formula & symmetry & case & method & remark & result & lab value \\
\hline
V3Mo2 & R-3m & - & PBEsol+DMFT & - & largest screened d-shell local moment in the paramagnetic phase 0.174 Bohr magnetons; largest instantaneous d-shell magnetic moment 1.862 Bohr magnetons; quasiparticle mass renormalization 1.206 & - \\
Ti4CuInC2 & P-6m2 & - & PBEsol & - & formation energy per atom -0.6 eV per atom & - \\
Bi2Ge2O7 & C2/m & - & HSE06 & - & theoretical electronic band gap 3.1 eV & - \\
Ag4CuAl5 & P-6m2 & - & MACE-MPA-0 (machine-learned potential) & - & GH 27.91 GPa; polycrystalline Young's modulus (Hill) 75.00 GPa; elastic constant C11 108.2 GPa; elastic constant C12 56.94 GPa; elastic constant C13 62.14 GPa; elastic constant C33 152.5 GPa & - \\
WPtCu & P4/nmm & +2% biaxial strain in the (110) plane, other dimensions held & HSE06 & - & density of states within about 0.2 eV of the Fermi energy 0.347 states/eV per atom; E_strain 15.53 meV atom⁻¹; average of the two in-plane principal stresses (tension taken as positive) 8.226 GPa & - \\
MnLi5 & Cmmm & - & HSE06 & not the ground state; doubtful: it relaxed to a cell whose proportions differ from the given one's by over 8%; without LO-TO splitting & highest-frequency Γ mode without LO–TO splitting 354 cm⁻¹ & - \\
Cs3TlF4 & R3m & - & PBEsol & - & ε(0) 9 & - \\
Ag2ZnGeS4 & I-42m & - & PBEsol & - & theoretical electronic band gap 0.5 eV & band gap 2.5 eV (tetragonal) \\